Crystal & Space group & System & Method & Remark & Result \\
\hline
Al$_3$GaO$_4$ & P1, triclinic & - & DFT-PBEsol & - & lowest zone-centre optic mode frequency (negative when imaginary) 138.9 cm⁻¹; ε$_∞$ (isotropic average) 4.277; polarization-averaged long-wavelength refractive index 2.068 \\
Bi$_2$Fe & Pnnm, orthorhombic & - & MACE-MPA-0 (machine-learned potential) & doubtful: it relaxed to a cell whose proportions differ from the given one's by over 8% & lowest zone-centre optic mode frequency (negative when imaginary) 55.24 cm⁻¹ \\
Hg$_2$Mg$_4$SeTe$_5$ & P3m1, trigonal & - & MACE-MPA-0 (machine-learned potential) & - & lowest zone-centre optic mode frequency (negative when imaginary) 17.62 cm⁻¹ \\
HfIrSn & F-43m, cubic & - & DFT (LDA) & - & lowest zone-centre optic mode frequency (negative when imaginary) 147.9 cm⁻¹ \\
VRu2Zn & P4/mmm & -1.5% uniaxial strain along [110], other dimensions held & DFT-HSE06 & - & lowest zone-centre optic mode frequency (negative when imaginary) 93.81 cm⁻¹ \\
AsCd$_3$ClI$_2$ & Pm, monoclinic & - & DFT-PBEsol & - & lowest zone-centre optic mode frequency (negative when imaginary) 22.95 cm⁻¹ \\
In2Ga3Sb5 & R3m & - & DFT-PBEsol & - & lowest zone-centre optic mode frequency (negative when imaginary) 26.90 cm⁻¹; isotropic average of the lattice thermal conductivity tensor at 300 K 8.851 W/(m·K); lattice thermal conductivity perpendicular to the c axis at 300 K 9.734 W/(m·K); average κ$_L$ at 300 K (isotopically pure) 8.940 W/(m·K) \\
In2AlGaN3Sb & Cm & - & DFT-HSE06 & - & lowest zone-centre optic mode frequency (negative when imaginary) 56.17 cm⁻¹ \\
Ag$_2$K$_2$S$_4$Th & C2/m, monoclinic & +1.6% axial strain in the [100] direction & SevenNet-0 (machine-learned potential) & - & lowest zone-centre optic mode frequency (negative when imaginary) 48.55 cm⁻¹ \\
PdCuAl2 & Fm-3m & - & vdW-DF2 & - & lowest zone-centre optic mode frequency (negative when imaginary) 102.8 cm⁻¹ \\
AgCuAl2O4 & P-6m2 & - & PET-OMAD-S (machine-learned potential) & - & lowest zone-centre optic mode frequency (negative when imaginary) 63.73 cm⁻¹; isotropic average of the lattice thermal conductivity tensor at 300 K 32.78 W/(m·K); lattice thermal conductivity perpendicular to the c axis at 300 K 37.82 W/(m·K); c-axis lattice thermal conductivity at 300 K 22.71 W/(m·K); average κ$_L$ at 300 K (isotopically pure) 33.11 W/(m·K) \\
Li$_2$MgSe$_4$Sn & I-4, tetragonal & - & DFT-r2SCAN & - & lowest zone-centre optic mode frequency (negative when imaginary) 70.27 cm⁻¹ \\
CdH$_6$IrNa & F-43m, cubic & P = 7.5 GPa & PET-OMat-S (machine-learned potential) & - & lowest zone-centre optic mode frequency (negative when imaginary) 89.04 cm⁻¹ \\
Ge$_2$InO$_7$Y & C2, monoclinic & biaxial ε$_∥$ = +1%, (001) plane & DFT-PBEsol & - & lowest zone-centre optic mode frequency (negative when imaginary) 86.44 cm⁻¹; ε$_∞$ (isotropic average) 3.780; polarization-averaged long-wavelength refractive index 1.944 \\
Al2PSb & P3m1 & +3% biaxial strain in the (0001) plane & DFT-r2SCAN & - & lowest zone-centre optic mode frequency (negative when imaginary) 77.10 cm⁻¹ \\
ClLiO$_2$ & Cmcm, orthorhombic & - & SevenNet-l3i5 (machine-learned potential) & - & lowest zone-centre optic mode frequency (negative when imaginary) 46.10 cm⁻¹ \\
AsGa$_3$P$_2$ & Pmm2, orthorhombic & - & DFT-PBEsol & - & lowest zone-centre optic mode frequency (negative when imaginary) 62.73 cm⁻¹; isotropic average of the lattice thermal conductivity tensor at 300 K 35.25 W/(m·K); average κ$_L$ at 300 K (isotopically pure) 36.10 W/(m·K) \\
InO$_8$V$_2$Y & I-4, tetragonal & - & DFT-r2SCAN & - & lowest zone-centre optic mode frequency (negative when imaginary) 134.1 cm⁻¹; ε$_∞$ (isotropic average) 4.961; polarization-averaged long-wavelength refractive index 2.227; refractive index difference n$_e$ − n$_o$ -0.115 \\
Ta$_2$TiW$_2$ & C2/m, monoclinic & - & DFT-r2SCAN & - & lowest zone-centre optic mode frequency (negative when imaginary) 98.13 cm⁻¹ \\
L21 Fe$_2$GaMn & Fm-3m, cubic & - & SevenNet-l3i5 (machine-learned potential) & not the ground state & lowest zone-centre optic mode frequency (negative when imaginary) 78.04 cm⁻¹ \\
PbSSeSn & R3m, rhombohedral & - & rev-vdW-DF2 & - & lowest zone-centre optic mode frequency (negative when imaginary) 14.25 cm⁻¹ \\
CaFe$_2$PSi & I4mm, tetragonal & - & DFT-r2SCAN & - & lowest zone-centre optic mode frequency (negative when imaginary) 205.4 cm⁻¹ \\
FeO$_6$Pb$_2$W & Fm-3m, cubic & - & PET-OMat-S (machine-learned potential) & - & lowest zone-centre optic mode frequency (negative when imaginary) -139.1 cm⁻¹ \\
C$_2$CdPTi$_4$ & P-6m2, hexagonal & - & DFT-HSE06 & - & lowest zone-centre optic mode frequency (negative when imaginary) 77.17 cm⁻¹ \\
TaVN & P-3m1 & - & DFT-PBEsol & - & lowest zone-centre optic mode frequency (negative when imaginary) 74.72 cm⁻¹; e-ph resistivity at 300 K (I ∥ ab) 21.33 μΩ·cm; phonon resistivity ρ$_{ph}$ parallel to c at T = 300 K 20.74 μΩ·cm; total EPC strength λ 0.464; electron mean free path at 300 K 5.166 nm \\
YTiRuAg & P4mm & - & DFT-HSE06 & - & lowest zone-centre optic mode frequency (negative when imaginary) 89.80 cm⁻¹ \\
magnesium silicon arsenide & Cm, monoclinic & - & DFT-PBEsol & - & lowest zone-centre optic mode frequency (negative when imaginary) 24.78 cm⁻¹ \\
CaYSeS & R3m & +2.4% shear strain between [0001] and [1-100] & DFT-PBEsol & - & lowest zone-centre optic mode frequency (negative when imaginary) 152.7 cm⁻¹ \\
GeHfS$_4$ & I4$_1$/a, tetragonal & - & SevenNet-l3i5 (machine-learned potential) & - & lowest zone-centre optic mode frequency (negative when imaginary) 71.47 cm⁻¹ \\
Ba$_2$S$_2$Se$_2$Ta & I4/mmm, tetragonal & - & DFT-HSE06 & - & lowest zone-centre optic mode frequency (negative when imaginary) 60.43 cm⁻¹ \\
SSb$_4$Se$_4$Te & P2/m, monoclinic & biaxial ε$_∥$ = -1.5%, (001) plane & r2SCAN+D3(BJ) & - & lowest zone-centre optic mode frequency (negative when imaginary) -25.24 cm⁻¹ \\
In$_5$P$_4$Sb & I-4m2, tetragonal & biaxial ε$_∥$ = -2%, (001) plane & PET-OMAD-S (machine-learned potential) & - & lowest zone-centre optic mode frequency (negative when imaginary) 37.15 cm⁻¹ \\